Computed values

1. single gas-phase pair of neutral He and Hf atoms, lowest-energy state found, with respect to the isolated atoms: scalar-relativistic CCSD(T) (remark: not checked against measurements; lacks spin-orbit coupling, which matters here) interaction energy at a separation of 0.6 Å 137.6 eV, interaction energy at a separation of 0.7 Å 82.31 eV, interaction energy at a separation of 0.8 Å 51.68 eV, interaction energy at a separation of 0.9 Å 33.37 eV, interaction energy at a separation of 1 Å 21.73 eV, interaction energy at a separation of 1.1 Å 14.12 eV
2. silicon dangling bond back-bonded to three silicon atoms near the interface of Al2O3 with Si(001), 0.9 Å into the Si from interface 1, the upper (001) face of Si against Al2O3, total charge 0, reaction: Si-H → H in one of that atom's back bonds: HSE06 + transition-state theory with a kT/h prefactor (remark: one path at one site in one model; this method missed its lab check) log10 of the ZPE-corrected forward rate constant in s⁻¹ at 125 °C -9.0, log10 of the ZPE-corrected forward rate constant in s⁻¹ at 400 °C 0.2, log10 of the ZPE-corrected reverse rate constant in s⁻¹ at 125 °C 3.1, log10 of the ZPE-corrected reverse rate constant in s⁻¹ at 400 °C 7.3
3. amorphous SiO2 with 4.1 OH per nm², reaction [C6H5O3P]H* + MoCl5 → [C6H5O3P]MoCl4* + HCl at a full inhibitor layer of phenylphosphonic acid (bound by PhPO3H2 + OH* → PC6H6O3* + H2O; 3.4 per nm²), less one molecule per cell,, 1.45 nm² cell: HSE06-D3(BJ)//r2SCAN+rVV10 (remark: not checked against measurements; from a constrained structure, not a true saddle; one patch of a glass that a learned potential made; the products lie above the transition state; the slab has a lower form) TS energy relative to separated reactants -0.33 eV
4. amorphous In-Ga-Zn oxide (In:Ga:Zn = 4:2:3), O atom (bonded to 2 In, 1 Ga and 1 Zn; 2.72 Å from the defect) at an O vacancy holding two H (charge 0; as two H on metals; the missing O was bonded to 3 In and 1 Zn; nearest metals Zn at 2.1 Å, In at 2.2 Å, In at 2.3 Å, In at 2.5 Å and Zn at 3.1 Å): HSE06 on r2SCAN geometries (remark: such values missed their lab check; a learned potential made the glass) nuclear quadrupole coupling constant C_Q of ¹⁷O -2.10 MHz
5. amorphous InGaZnO4 of low density (4.75 g/cm³), Zn atom (bonded to 3 O; to 4 O without the defect; 3.05 Å from the defect) at an O vacancy holding one H (charge -1; as H on metal; the missing O was bonded to 1 In and 3 Zn; nearest metals Zn at 1.7 Å, In at 2.0 Å, Zn at 2.3 Å, Zn at 3.1 Å and Zn at 3.2 Å): LAK on r2SCAN geometries (remark: such values missed their lab check; a learned potential made the glass; it may ionize in a larger cell; metals trap two of the electrons, and in HSE06 such forms are almost never as stable as charge +1) zinc-67 quadrupolar coupling C_Q 49.6 MHz
6. Si(100)-(2×1), with one OH and one H on each dimer, and every OH on the same side of the row, band of the Si-H stretch of SiH bonded to three Si (one mode per cell) at the reacting site after the step O-H* + HfCl4 → O-HfCl3* + HCl, 1.2 nm² cell: PBEsol (remark: the product may have lower forms) average bond length for the stretching mode 1.504 Å
7. monoclinic HfO2, As_O center, O site in a shell of 4 Hf, mean radius 2.20 Å, charge states +3 and +2 with net moments of 0 μB and 1 μB respectively, the +2 state being metastable: HISS (remark: it has rearranged away from the named sites; one charge is never the lowest (negative U); the host also self-traps holes; such values missed their lab check) luminescence band width at 0 K for capture of a hole by the defect with charge +2 0.58 eV
8. non-crystalline Na2Si2O5, reaction Na-O + H2O → Na-OH + H-O of one molecule with one Na-O bond, at a representative 2.23 Å Na–O bond, with the attacked Na coordinated by 5 O, and the leaving O by 1 Si and 3 Na at 97°, 97° and 134° to that bond: r2SCAN on r2SCAN+rVV10 geometries (remark: barely checked against measurements; a learned potential made the glass; other bonds change too; probably about 0.2 eV too low, to judge by coupled cluster on molecules; the search is unsure in glasses with a metal; the attacked bond doesn't fully break) energy of the transition state with respect to the separated reactants (free molecule and glass) 0.76 eV
9. the gas-phase dissociation SiH2FI⁺ → SiHFI + H⁺: ωB97M-V//ωB97X-D3(BJ) (remark: not checked against measurements) 0 K dissociation energy 7.66 eV
10. subsurface interstitial Cl under the Al-terminated RuAl(100) surface, 1.4 Cl atoms/nm², most stable site 2.15 to 4.3 Å deep: rev-vdW-DF2 (remark: this method missed its lab check on pure metals) absorption energy E_abs of Cl referenced to HCl(g) − 1/2 H2(g) (negative when exothermic) 5.35 eV, energy with respect to surface-adsorbed Cl 7.34 eV
11. gas-phase dissociation MoEtCl → MoEt + Cl: r2SCAN-D4//ωB97X-D3(BJ) (remark: not checked against measurements) bond dissociation energy (BDE) at 0 K 4.40 eV
12. amorphous SiO2 on amorphous InGaZnO4, O atom (bonded to 1 H at 1.02 Å, 1 Si at 1.67 Å and 1 In at 2.14 Å; bonded to the added H; 1.3 Å into the amorphous SiO2 from the interface) at an O vacancy with added 2 H (charge +4; 0.8 Å into the amorphous SiO2 from the interface) in a stack: r2SCAN ΔSCF on HSE06 geometries (remark: atoms' shifts narrowly missed their lab check; one small model of the interface; includes a wider rearrangement of the stack; the passivant doesn't stay bonded at the defect; includes this model's interface dipole) O 1s XPS peak shift toward higher binding energy from the average position inside the amorphous InGaZnO4 before the defect is introduced 4.08 eV
13. bare Ir(111) slab, C atom (in C2H6Ga; bonded to 3 H and Ga; one of 2 alike) of the adsorbed product of the step GaMe3 → GaMe2* + Me*, 0.98 nm⁻² coverage: PBEsol ΔSCF on r2SCAN+rVV10 geometries (remark: not checked against measurements; the product may have lower forms) C 1s XPS chemical shift vs. gas-phase Ga(CH3)3 (C bonded to 3 H and Ga) after adding the surface's pre-adsorption work function -1.26 eV
14. hexagonal La2O3 (space group #164), C_i center: DD-RSH-CAM (remark: r2SCAN misplaces the host's 4f levels; a lower state may be missing; the host's gap may be too wide; this method missed its lab check) (4+/2+) level relative to the valence band maximum 3.77 eV, (4+/2+) level's depth below the conduction band minimum 2.52 eV, (2+/0) level relative to the valence band maximum 3.77 eV, (2+/0) level's depth below the conduction band minimum 2.52 eV
15. amorphous 2:1:1 indium-gallium-zinc oxide, non-defective cell, melt-quench realization 7: HSE06 ΔSCF on r2SCAN geometries (remark: such values missed their lab check; a learned potential made the glass) change in the site-averaged binding-energy spacing ΔEB(O 1s − In 3d) on going from crystalline In2O3 to the sample -0.05 eV, change in the average O 1s − Ga 2p binding energy difference relative to crystalline β-Ga2O3 -0.38 eV, change in the site-averaged binding-energy spacing ΔEB(O 1s − Zn 2p) on going from crystalline ZnO to the sample -0.37 eV
16. FE PbTiO3 (tetragonal, P4mm, (001) orientation) contacted on both sides by TiN(001) electrodes shorted together, 16 cation planes thick, ending in TiO2 below and PbO above, rock-salt TiN strained to fit the film, abrupt single-domain model, polarized toward the top interface: r2SCAN+rVV10 (remark: not checked against measurements; the electrode is strained by up to 8.1%; carriers spilled into the film in r2SCAN+rVV10, so barriers and fields reflect a pinned band edge, not the interface) OOP polarization at E = 0 for the atomic configuration at the center of the film 87.8 μC/cm2
17. alpha-Al2O3, V_Al center, total magnetic moment 3 μB for q = +2 and 2 μB for q = +1: HISS (remark: the same atoms are lower as another defect; such values missed their lab check) photon energy of vertical emission on electron capture at charge +2, if radiative 6.53 eV, vertical absorption energy for exciting a valence band electron to the defect at charge +2 2.91 eV
18. amorphous Al2O3 on amorphous In3GaZn2O8, Al atom (bonded to 4 O at 1.74 to 1.80 Å; 2.3 Å into the amorphous Al2O3 from the interface) in a stack: HSE06 (remark: one small model of the interface) IAO partial charge on Al in the ground state 1.35 e
19. the aqueous cleavage of the Ge-Ge bond of GeH(SiH3)2-GeH3 (a cluster model of SiGe) by HF2⁻, 3 further explicit waters, etchant at 1 mol/L, direct path with no adduct: ωB97M-V/SMD//B3LYP-D4 (remark: this method missed its lab check; the change with temperature is unreliable; ωB97M-V's barriers for Ge and SiGe are far above those from measured etch rates) Gibbs energy of activation at 80 °C taken as the largest increase from the reactants or any preceding minimum 169.3 kJ mol⁻¹, log10(k_Eyring/s⁻¹) per bond at 80 °C with 1 mol/L etchant -12.2
20. h-BN-like Al0.75Sc0.25N with 2.08% B substitution on the cation sublattice, layers constrained to be planar, σ = 0, single SQS configuration, Al35Sc12BN48: r2SCAN+rVV10 ECN(Al) 4.5, mean bond length at Al sites 1.959 Å, ECN(Sc) 4.8, mean bond length at Sc sites 2.106 Å, ECN(B) 3.0, mean bond length at B sites 1.565 Å
21. Cl-terminated Si(001)-(2×1) with one subsurface C atom directly below the reaction site, reaction GeH4(g) + Cl* → H* + GeH3Cl(g) (exchange with a surface group; the two bonds swap partners) at a surface Si atom, lateral cell area of 2.36 nm²: transition-state theory on rev-vdW-DF2//r2SCAN+rVV10 (remark: not checked against measurements) log10 of the reaction rate per free site in s⁻¹ from the gas at 1 Torr and 400 °C -7.7, log10 of the reaction rate per free site in s⁻¹ from the gas at 1 Torr and 600 °C -5.3, log10 of the reaction rate per free site in s⁻¹ from the gas at 1 Torr and 800 °C -3.7, log10 of the reaction rate per free site in s⁻¹ from the gas at 1 Torr and 1000 °C -2.6
22. bare Pnma-NiSi(010) (shortest cell edge along b), C atom (bonded to O and Co, and to Ni of the surface) of intact adsorbed CoCp(CO)2, 0.89 nm⁻² coverage: r2SCAN ΔSCF on r2SCAN+rVV10 geometries (remark: its lab check passed, but had no case like this; the thin slab distorts; the surface is metastable, as it has a lower form; partly dissociated, with a bond stretched by over 18%; a bond of the surface opens) carbon 1s electron binding energy below the Fermi level after calibration against a single experimental peak 285.84 eV
23. cleavage of the TaF5–C2H4 bond in gas-phase TaF5(C2H4): r2SCAN-D4//ωB97X-D3(BJ) (remark: not checked against measurements) bond dissociation energy (BDE) at 0 K 0.43 eV
24. β-phase Ga2O3 (C2/m) at a doping level of 3.2×10²¹ cm⁻³ (W substituting for 8.33% of the Ga atoms), periodically repeated neutral dopants, site with 6 O neighbors and point symmetry m, r2SCAN lattice constants of the pristine host, no SOC: HSE06 on r2SCAN geometries (remark: not checked against measurements) conduction band velocity normalized to the undoped band's at the level one electron per dopant would reach (corrected for the dopant array's band folding) 0.95, unfolded conduction-band spectral weight at the Fermi level expected for one electron per dopant 92 %, site-projected CB weight on W (at the filling level for 1 electron/dopant) 3.1 %, contribution of the replaced host atom to the conduction band before doping, at the Fermi level for one electron per dopant 4.1 %